## rock-salt MgO, copper-for-magnesium substitution, charge 0, spin 1/2, about D4h symmetry, nucleus: Mg with 6 O at 2.09 to 2.17 Å, 4.2 Å from the atom with the most spin, mean of 2 alike
DFT-HSE06 results
remark: the isotropic part lacks core polarization
isotropic ²⁵Mg hyperfine coupling a: -1.37 MHz
axial ²⁵Mg hyperfine coupling b (A∥ = a + 2b): -0.25 MHz

## α-Al2O3 [R-3c], pair made of a magnesium-for-aluminum substitution and a magnesium-for-aluminum substitution, charge 0, spin 1, about Ci symmetry, nucleus: Mg with 6 O at 1.90 to 2.25 Å, part of the defect, 2.01 Å from the atom with the most spin, mean of 2 alike
DFT-HSE06 results
remark: the isotropic part lacks core polarization
isotropic ²⁵Mg hyperfine coupling a: 2.36 MHz
axial ²⁵Mg hyperfine coupling b (A∥ = a + 2b): 0.23 MHz

## BN [F-43m], magnesium-for-boron substitution, charge 0, spin 1/2, about C3v symmetry, nucleus: Mg with 4 N at 1.82 to 1.87 Å, part of the defect, 1.87 Å from the atom with the most spin
DFT-HSE06 results
remark: the isotropic part lacks core polarization
isotropic ²⁵Mg hyperfine coupling a: 9.72 MHz
axial ²⁵Mg hyperfine coupling b (A∥ = a + 2b): -3.62 MHz

## beta-Ga2O3, pair made of a magnesium-for-gallium substitution and a nitrogen-for-oxygen substitution, charge +3, spin 1/2, on the O site with 3 Ga at a mean 1.91 Å and the Ga site with 6 O at a mean 2.00 Å, about C1 symmetry, nucleus: Mg with 5 O at 1.93 to 2.17 Å, part of the defect, 2.62 Å from the atom with the most spin
DFT-HSE06 results
remark: the isotropic part lacks core polarization
isotropic ²⁵Mg hyperfine coupling a: 0.60 MHz
axial ²⁵Mg hyperfine coupling b (A∥ = a + 2b): 0.17 MHz

## 4H-CSi, pair made of an aluminum-for-silicon substitution and a magnesium-for-silicon substitution, 4H polytype, charge -1, spin 1, on the hexagonal site of Si and the quasi-cubic site of Si, about Cs symmetry, nucleus: Mg with 4 C at 2.06 to 2.15 Å, part of the defect, 2.13 Å from the atom with the most spin
PBEsol on HSE06 geometries results
remark: the isotropic part lacks core polarization
isotropic ²⁵Mg hyperfine coupling a: 2.04 MHz
axial ²⁵Mg hyperfine coupling b (A∥ = a + 2b): 1.34 MHz

## ordered Hf0.5Zr0.5O2 [Pc], pair made of a magnesium-for-hafnium substitution and an oxygen vacancy, polar orthorhombic phase, Hf and Zr in alternate (001) planes, charge +1, spin 1/2, on the O site with 2 Hf and 1 Zr at a mean 2.11 Å, about C1 symmetry, nucleus: Mg with 6 O at 2.06 to 2.31 Å, part of the defect, 2.21 Å from the atom with the most spin
PBEsol on HSE06 geometries results
remark: this charge is never the stable one; the isotropic part lacks core polarization
isotropic ²⁵Mg hyperfine coupling a: 1.68 MHz
axial ²⁵Mg hyperfine coupling b (A∥ = a + 2b): -0.22 MHz

## wurtzite GaN [P6_3mc], pair made of a beryllium-for-gallium substitution and a magnesium-for-gallium substitution, charge -1, spin 1/2, about C1 symmetry, nucleus: Mg with 4 N at 2.01 to 2.21 Å, part of the defect, 2.21 Å from the atom with the most spin
PBEsol on HSE06 geometries results
remark: the isotropic part lacks core polarization
isotropic ²⁵Mg hyperfine coupling a: 2.29 MHz
axial ²⁵Mg hyperfine coupling b (A∥ = a + 2b): -1.24 MHz